Calculated properties

[WC] Ti3CN2 (I4/mmm): near-Fermi-level density of states (DOS, window half-width ≈ 0.2 eV) = 0.345 states/eV per atom
[DFT-PBEsol] ZrSi2 (Cmcm), (001) facet, 3.7-Å-thick slab (remark: doubtful): near-Fermi-level density of states (DOS, window half-width ≈ 0.2 eV) = 0.591 states/eV per atom
[DFT-PBEsol] PbSi2Ge3 (Imm2), (010) facet, 12.2-Å-thick slab: near-Fermi-level density of states (DOS, window half-width ≈ 0.2 eV) = 0.209 states/eV per atom
[DFT-PBE] Ta2NbC3 (P-3m1): near-Fermi-level density of states (DOS, window half-width ≈ 0.2 eV) = 0.316 states/eV per atom
[revPBE+D3(BJ)] SnCuO2 (P4mm), 2D sheet, 2 monolayers (remark: doubtful): near-Fermi-level density of states (DOS, window half-width ≈ 0.2 eV) = 0.274 states/eV per atom
[DFT-PBE] PtPd5Si3 (Amm2), (010) surface, 5.6 Å film (remark: doubtful: the k-mesh, or the interpolation on it, may be too coarse): near-Fermi-level density of states (DOS, window half-width ≈ 0.2 eV) = 0.295 states/eV per atom
[DFT (LDA)] Pd, (111)-oriented film, ~11 Å thick, outermost Pd replaced by Au: near-Fermi-level density of states (DOS, window half-width ≈ 0.2 eV) = 1.220 states/eV per atom
[DFT-r2SCAN] Heusler LiIrGa2: near-Fermi-level density of states (DOS, window half-width ≈ 0.2 eV) = 0.355 states/eV per atom, average Fermi velocity = 8.715 10⁵ m/s